{"compound": "potassium silver antimonide K3Ag3Sb2", "space_group": "#166", "method": "PBEsol+D3(BJ)", "remark": "doubtful: it includes the strain energy of another functional's geometry", "E_form [eV per atom]": -0.3}
{"compound": "Ga2AlBi3 intermetallic", "space_group": "#25", "method": "r2SCAN+rVV10", "remark": "doubtful: it includes the strain energy of another functional's geometry", "E_form [eV per atom]": 0.0}
{"compound": "Sb3GaAlN5", "space_group": "R3m", "method": "HSE06 hybrid DFT", "E_form [eV per atom]": 0.2}
{"compound": "CsAu2F3", "space_group": "Immm", "method": "HSE06 hybrid DFT", "remark": "doubtful: it relaxed to a cell whose proportions differ from the given one's by over 8%", "E_form [eV per atom]": -1.2}
{"compound": "ordered Sn0.25Ge0.75", "space_group": "#8", "method": "SCAN", "remark": "doubtful: it includes the strain energy of another functional's geometry", "E_form [eV per atom]": 0.0}
{"compound": "Zn5SSe4", "space_group": "R3m", "method": "r2SCAN+D3(BJ)-ATM+SOC", "E_form [eV per atom]": -0.9}
{"compound": "Mg2ScSn", "space_group": "P4/mmm", "method": "HSE06 hybrid DFT", "E_form [eV per atom]": -0.4}
{"compound": "Y2Pt3AuAl2 intermetallic", "space_group": "#156", "method": "DFT (PBEsol)", "E_form [eV per atom]": -1.1}
{"compound": "Zr2TiSiO8", "space_group": "#44", "method": "DFT-LDA", "remark": "doubtful: it includes the strain energy of another functional's geometry", "E_form [eV per atom]": -3.4}
{"compound": "ScTa2 intermetallic", "space_group": "#227", "method": "r2SCAN meta-GGA", "E_form [eV per atom]": 0.2}
{"compound": "MgIn2GeN4", "space_group": "#121", "method": "PET-MAD-S 1.6+D3(BJ) (machine-learned potential)", "E_form [eV per atom]": -0.4}
{"compound": "ordered Hg0.75Zn0.25Se", "space_group": "#160", "method": "r2SCAN meta-GGA", "E_form [eV per atom]": -0.4}